First-principles data

1. amorphous phase of In-Ga-Zn-O with 1:1:4 cation stoichiometry, Ga atom (bonded to 4 O; 3.60 Å from the defect) at an O vacancy holding one H (charge +1; as H on metal; the missing O was bonded to 2 In and 2 Zn; nearest metals In at 1.9 Å, Zn at 2.0 Å, Zn at 2.2 Å, In at 3.0 Å and Ga at 3.0 Å): LAK on r2SCAN geometries (remark: such values missed their lab check; a learned potential made the glass) quadrupole coupling C_Q of ⁷¹Ga -26.9 MHz
2. individual W adatom on Pt(111) at +1.5% (tensile) in-plane biaxial strain: transition-state theory on PBEsol (remark: not checked against measurements) rate per path of hopping in the easiest direction (25 °C) 2600 s⁻¹, rate per path of hopping in the easiest direction (100 °C) 180000 s⁻¹, rate per path of hopping in the easiest direction (250 °C) 2.3e+07 s⁻¹, rate per path of hopping in the easiest direction (400 °C) 3.4e+08 s⁻¹
3. hydrogen loss from adsorbed SiHCH3 (SiHCH3* → SiCH3* + H*) on the Si/Ti-terminated C54-TiSi2(131) slab with bulk axes a < b < c: harmonic transition-state theory on RPBE//rev-vdW-DF2 log10 of the forward rate constant in s⁻¹ (200 °C) 10.3, log10 of the forward rate constant in s⁻¹ (300 °C) 10.9, log10 of the forward rate constant in s⁻¹ (400 °C) 11.3, log10 of the backward rate constant in s⁻¹ (300 °C, per site at unit coverages) 11.1
4. bond-breaking step that turns adsorbed CH3CH(CH3)NC(CH)NCH(CH3)CH3 into adsorbed CH3CH(CH3)NC(C)NCH(CH3)CH3 plus hydrogen adatom on Co/Si-terminated CoSi2(110): harmonic transition-state theory on rev-vdW-DF2 (remark: this method missed its lab check on barriers) log10 of the forward rate constant in s⁻¹ (200 °C) 9.9, log10 of the forward rate constant in s⁻¹ (300 °C) 10.5, log10 of the forward rate constant in s⁻¹ (400 °C) 10.9, log10 of the backward rate constant in s⁻¹ (300 °C, per site at unit coverages) 9.8
5. tetragonal (P42/nmc) phase of ZrO2 doped with Sc on 12.5% of cation sites, with 3.12% of the O sites vacant for charge compensation, εxx = εyy = -2% referred to the polar phase's (111) plane, this phase's own lowest-energy orientation, one SQS realization, Zr28Sc4O62: PBEsol (remark: the same calculation in r2SCAN+rVV10 missed its lab check) energy relative to the antipolar Pbca film -31.9 meV per formula unit
6. alpha-Al2O3 (space group R-3c), Au on Al's site, charge +1, spin 1/2, about C1 symmetry: HSE06 net spin on all the Al atoms 0.00 electrons, net spin on all the Au atoms 0.41 electrons, net spin on all the O atoms 0.59 electrons
7. α-quartz GeO2 (space group P3121), Al on Ge's site next to F on O's site, charge 0, atom: F with 1 Ge at 1.82 Å and 1 Al at 1.87 Å, part of the defect: PBEsol ΔSCF on r2SCAN geometries (remark: such values missed their lab check, which had only other elements) core-level F 1s binding-energy shift (relative to F on O's site at charge +1) -0.58 eV
8. dicobalt silicide (space group Pnma, orthorhombic), atomic site-swapping disorder, long-range order parameter S = 0.91 (S = 1 fully ordered, S = 0 fully random), ferromagnetic starting moments: PBEsol (remark: any ferromagnetism of this host is weak, and may not be real) density of states at the Fermi level 0.78 states/(eV atom), energy above the perfect crystal 0.055 eV/atom
9. dissociation of adsorbed AlH(CH3)2 into Al(CH3)2* and H* on Al-terminated RuAl(100) bearing 1.9 PF3 per nm², A = 1.07 nm²: rev-vdW-DF2 (remark: this method missed its lab check on clean surfaces' barriers; it may split as it lands) activation barrier from the adsorbed reactant 0.91 eV
10. Si vacancy near the SiO2/Si(111) interface, site coordinated to 4 Si in the Si layer, 1.9 Å from interface 1, Fermi level at the top of the Si valence band, with respect to elemental Si: r2SCAN (remark: one site in one model; a lower electronic state wasn't relaxed; not checked against measurements) formation energy (charge +2) 3.39 eV
11. free-standing (111) slab of polar orthorhombic (Pca21) HfO2 with 3 cation layers, polar axis along c, 4 O per surface replaced by 2 F each, per 45 Å² cell: LDA on r2SCAN+rVV10 geometries (remark: not checked against measurements) energy of the crystal that it was cut from relative to the bulk monoclinic (P21/c) phase 48.6 meV per cation
12. oxidative addition reaction RhH(CO)3 + CH3CH2I → RhH(C2H5)I(CO)3 in the gas phase: ωB97X-D3(BJ) reaction entropy at 298 K and 1 bar -182.1 J/(mol K), zero-point contribution to the reaction enthalpy 8.4 kJ/mol
13. hydroxylated α-cristobalite SiO2(101) with 4.9 single silanols per nm², etch step (*O)3SiF + HF(g) + NH3(g) → (*O)2SiF2 + *OH + NH3(g) (HF breaking the Si-O back bond, with NH3 as the proton's relay), cell area 1.63 nm²: rev-vdW-DF2//r2SCAN+rVV10 (remark: not checked against measurements; a better way to the gas may need less) desorption energy of the gaseous product 0.61 eV
14. wurtzite GaN (space group P63mc), Mn on Ga's site next to interstitial Li, charge 0, spin 5/2, about Cs symmetry: HSE06 net spin on all the Ga atoms 0.11 electrons, net spin on all the Li atoms 0.04 electrons, net spin on all the Mn atoms 4.53 electrons, net spin on all the N atoms 0.32 electrons
15. an O vacancy with added F near the interface of SiO2 on relaxed Si0.5Ge0.5(001), 0.0 Å into the amorphous SiO2 from interface 1: TASK (remark: one site in one model; its depth differs with its charge; the same calculation in HSE06 missed its lab check) transition level above valence band of Si0.5Ge0.5 (+1/-1) 0.23 eV
16. α-TeO2 (space group P41212), K on Te's site: DD-RSH-CAM distance from the K atom to its nearest neighbour, O (charge +1) 2.49 Å, displacement of the K atom from the lattice site (charge +1) 0.54 Å, distance from the K atom to its nearest neighbour, O (charge -1) 2.50 Å, displacement of the K atom from the lattice site (charge -1) 0.64 Å, distance from the K atom to its nearest neighbour, O (charge -3) 2.53 Å, displacement of the K atom from the lattice site (charge -3) 0.68 Å